Computed values

Within DFT (LDA), Hf₄TaVNb₂N₈ [Fmm2, no. 42] is found to have a mean density of states in a window of roughly ±0.4 eV centred on EF of 0.365 states/eV per atom.
A titanium dopant on a zirconium site in ZrCl₃ [P6₃/mcm, no. 193] (site fraction 1/6) was studied in DFT (LDA), where its mean density of states in a window of roughly ±0.4 eV centred on EF equals 0.314 states/eV per atom, its electron spin polarization in an energy window around EF equals 25.69 %, its net magnetic moment of the simulation cell (spin only) equals 0.676 μB and its largest local magnetic moment (spin contribution) equals 0.521 μB.
A copper dopant on a nickel site (next to 6 Al and 7 Ni) in Ni₅Al₃ [Cmmm, no. 65] (5% Cu doping, -2% biaxial strain in the (001) plane ({110} in the parent tetragonal cell)) was studied in DFT (PBE), where its mean density of states in a window of roughly ±0.4 eV centred on EF equals 0.501 states/eV per atom.
V5B2Si [I4/mcm] was studied in DFT (PBEsol), where its mean density of states in a window of roughly ±0.4 eV centred on EF equals 0.446 states/eV per atom.
Within DFT (PBEsol), Nb₄Zn₂AgAl₆Si₃ [Pmm2, no. 25] is found to have a mean density of states in a window of roughly ±0.4 eV centred on EF of 0.359 states/eV per atom.
Within optB88-vdW, a ruthenium dopant on a vanadium site in C15 ZrV₂ (site fraction 1/16) (remark: doubtful) is found to have a mean density of states in a window of roughly ±0.4 eV centred on EF of 1.474 states/eV per atom.
An aluminum dopant on a zinc site (site 4 of 4) in MgCuZn₄O₆ [P3m1, no. 156] (with 8.33% aluminum) was studied in DFT (PBE) (remark: doubtful), where its mean density of states in a window of roughly ±0.4 eV centred on EF equals 0.183 states/eV per atom and its electron spin polarization in an energy window around EF equals -58.26 %.
Within DFT (r2SCAN), In3Te4 [Fd-3m] is found to have a mean density of states in a window of roughly ±0.4 eV centred on EF of 0.327 states/eV per atom.
Hf₂V₂GeSi [P4mm, no. 99] was studied in DFT (LDA), where its mean density of states in a window of roughly ±0.4 eV centred on EF equals 0.464 states/eV per atom.
Within DFT (LDA), a titanium dopant on a sodium site in CuAu-type NaBi (site fraction 1/16) is found to have a mean density of states in a window of roughly ±0.4 eV centred on EF of 0.414 states/eV per atom, an electron spin polarization in an energy window around EF of 13.98 %, a net magnetic moment of the simulation cell (spin only) of 0.726 μB and a largest local magnetic moment (spin contribution) of 0.810 μB.
Within DFT (PBE), Si₆C₅Ge [P1, no. 1] is found to have a mean density of states in a window of roughly ±0.4 eV centred on EF of 0.100 states/eV per atom.
A neutral cobalt vacancy (site 2 of 2) in Co₃NiSi₈ [I4/mmm, no. 139] (supercell size: 24 atoms) was studied in DFT (r2SCAN), where its mean density of states in a window of roughly ±0.4 eV centred on EF equals 0.233 states/eV per atom.
Within DFT (PBE), rutile VO2 [P42/mnm] (under +2.4% of biaxial strain in the (001) plane) is found to have a mean density of states in a window of roughly ±0.4 eV centred on EF of 0.547 states/eV per atom, an electron spin polarization in an energy window around EF of 81.78 % and a largest local magnetic moment (spin contribution) of 1.052 μB.
fluorite-type CoSi₂ was studied in MS2, where its mean density of states in a window of roughly ±0.4 eV centred on EF equals 0.342 states/eV per atom.
Within r²SCAN+D3(BJ)-ATM, an aluminum dopant on a silicon site in Zr₂Mo₂C₃Si [P6₃mc, no. 186] (with 16.7% aluminum) is found to have a mean density of states in a window of roughly ±0.4 eV centred on EF of 0.341 states/eV per atom.
Within DFT (PBE), a neutral indium vacancy in InBPAs [P3m1, no. 156] (supercell size: 36 atoms) is found to have a mean density of states in a window of roughly ±0.4 eV centred on EF of 0.145 states/eV per atom.
Within TPSS, Ru₇Au [C2/m, no. 12] (two solute atoms near each other) is found to have a mean density of states in a window of roughly ±0.4 eV centred on EF of 0.965 states/eV per atom.
FeNi₃O₄ [Pm3̄m, no. 221] was studied in DFT (PBE) (remark: not the ground state; doubtful), where its mean density of states in a window of roughly ±0.4 eV centred on EF equals 0.817 states/eV per atom and its electron spin polarization in an energy window around EF equals -61.11 %.
Within DFT (r2SCAN), Ta₃NbSi₄C₈ [P3m1, no. 156] is found to have a mean density of states in a window of roughly ±0.4 eV centred on EF of 0.220 states/eV per atom.
Ti substituting for Ta in TaMoCo6 [P4/mmm] (1 in 4) was studied in DFT (PBEsol), where its mean density of states in a window of roughly ±0.4 eV centred on EF equals 0.957 states/eV per atom.
Within optB88-vdW, a zinc dopant on a silicon site (site 1 of 4) in ordered TiSi₀.₅Ge₀.₅ [Pm, no. 6] (site fraction 1/8) is found to have a mean density of states in a window of roughly ±0.4 eV centred on EF of 0.584 states/eV per atom.
Within PBE+D3, antifluorite Mg₂Pb is found to have a mean density of states in a window of roughly ±0.4 eV centred on EF of 0.146 states/eV per atom.
A chlorine dopant on an oxygen site (next to 2 Ta and 1 W) in WTaO₄ [P4̄2₁m, no. 113] (site fraction 1/16) was studied in DFT (r2SCAN), where its mean density of states in a window of roughly ±0.4 eV centred on EF equals 0.318 states/eV per atom.
A gold dopant on a ruthenium site in HfRu [Cmmm, no. 65] (-2% (110) epitaxial strain, dopant fraction 1/16) was studied in DFT (r2SCAN), where its mean density of states in a window of roughly ±0.4 eV centred on EF equals 0.343 states/eV per atom.
Within DFT (r2SCAN), neutral nitrogen at an interstitial site in Ag₂Al₅ [R3̄m, no. 166] (supercell size: 28 atoms) is found to have a mean density of states in a window of roughly ±0.4 eV centred on EF of 0.315 states/eV per atom.
Ru₂Ir₂CuAl₃ [I4̄m2, no. 119] was studied in DFT (PBEsol), where its mean density of states in a window of roughly ±0.4 eV centred on EF equals 0.734 states/eV per atom.
Within DFT (PBE), a neutral molybdenum vacancy (next to 3 P) in Mo₄AlCP₂ [P3̄m1, no. 164] (supercell size: 32 atoms) is found to have a mean density of states in a window of roughly ±0.4 eV centred on EF of 0.678 states/eV per atom.
A bromine dopant on a sulfur site (next to 3 Zr) in ZrMoS₄ [P6̄m2, no. 187] (site fraction 1/16) was studied in vdW-DF-C09 (remark: doubtful), where its mean density of states in a window of roughly ±0.4 eV centred on EF equals 0.268 states/eV per atom.
A silicon dopant on an arsenic site in rock-salt SnAs (site fraction 1/16) was studied in DFT (PBE), where its mean density of states in a window of roughly ±0.4 eV centred on EF equals 0.387 states/eV per atom.
Within r²SCAN+D3(BJ), a cadmium dopant on a silver site (site 3 of 4) in AgAlTe₂ [Pm, no. 6] (with 12.5% cadmium) is found to have a mean density of states in a window of roughly ±0.4 eV centred on EF of 0.438 states/eV per atom.
cubic Laves phase ScIr₂ was studied in DFT (PBEsol), where its mean density of states in a window of roughly ±0.4 eV centred on EF equals 0.790 states/eV per atom.
A neutral gallium vacancy (next to 6 Ga and 6 Ge) in Ga₃Ge₂ [R3̄m, no. 166] (supercell size: 35 atoms) was studied in DFT (PBEsol), where its mean density of states in a window of roughly ±0.4 eV centred on EF equals 0.430 states/eV per atom.